First-principles data

| Crystal | Space group | System | Method | Remark | Result |
|---|---|---|---|---|---|
| In5P3As2 | Cm | Sn substituting for P (Sn_P) (site 1 of 3), dopant: Sn, 16.7% | r²SCAN | - | calculated HOMO-LUMO energy gap ΔE_HL 0.000 eV |
| Zn2Cd3MgO6 | P3m1 | neutral vacant O site (Va_O) (site 3 of 6), calculated in a cell of 36 atoms | revPBE+D3(BJ) | - | calculated HOMO-LUMO energy gap ΔE_HL 0.000 eV |
| H2CoO2 | C2/m | - | r2SCAN+rVV10 | - | calculated HOMO-LUMO energy gap ΔE_HL 1.390 eV |
| elemental silicon | P-1 | substitutional Ga dopant (Ga_Si) (site 1 of 4), substituted fraction x = 1/32 | GGA-PBEsol | - | calculated HOMO-LUMO energy gap ΔE_HL 0.000 eV |
| Ge7Si3 | Cm | As substituting for Si (site 2 of 3), 1 in 9 | r²SCAN | - | calculated HOMO-LUMO energy gap ΔE_HL 0.000 eV |
| In2CS | P3m1 | ε_biaxial = +1%, strain plane (0001) in the ordered-cell basis | GGA-PBEsol | - | calculated HOMO-LUMO energy gap ΔE_HL 0.000 eV |
| MoWSe2Te2 | P-6m2 | P substituting for Se (P_Se), dopant: P, 25% | rev-vdW-DF2 | - | calculated HOMO-LUMO energy gap ΔE_HL 0.000 eV |
| K3NdP2O8 | P21/m | - | GGA-PBEsol | doubtful | calculated HOMO-LUMO energy gap ΔE_HL 0.441 eV |
| R-phase bismuth iron oxide | - | Co substituting for Fe (Co_Fe), substituted fraction x = 1/6 | HSE | - | calculated HOMO-LUMO energy gap ΔE_HL 2.343 eV; total spin magnetic moment of the cell 1 Bohr magnetons; maximum local spin moment 3.928 Bohr magnetons |
| GeC3O8 | C2 | Ga substituting for C (site 2 of 2), 1 in 6 | B3LYP | - | calculated HOMO-LUMO energy gap ΔE_HL 0.000 eV; total spin magnetic moment of the cell 1 Bohr magnetons; maximum local spin moment 0.221 Bohr magnetons |
| Sn3S2Se | P-3m1 | neutral Se self-interstitial (Se_i), calculated in a cell of 24 atoms | LDA | - | calculated HOMO-LUMO energy gap ΔE_HL 0.000 eV |
| Hg2SSe | P3m1 | with -0.75% equibiaxial strain applied parallel to (0001) | LDA | - | calculated HOMO-LUMO energy gap ΔE_HL 0.000 eV; calculated width of the largest electronic gap close to E_F 0.335 eV |
| Ga4As3Sb | R3m | neutral As antisite on the Sb site (As_Sb), calculated in a cell of 32 atoms | LDA | - | calculated HOMO-LUMO energy gap ΔE_HL 0.000 eV |
| Mo3WO12 | Pm | P substituting for O (P_O) (site 4 of 12), dopant: P, 8.33% | LDA | doubtful: the moment doesn't fit the electron count, so bands are partly filled on this k-mesh | calculated HOMO-LUMO energy gap ΔE_HL 0.000 eV |
| MoWS2Se2 | P3m1 | neutral Se antisite on the W site (Se_W), calculated in a cell of 24 atoms | GFN1-xTB (tight binding) | - | calculated HOMO-LUMO energy gap ΔE_HL 0.320 eV |
| Mo2SSeTe2 | P3m1 | Sb substituting for Te (site 2 of 2), 12.5% Sb | PBE+D3(BJ) | - | calculated HOMO-LUMO energy gap ΔE_HL 0.000 eV |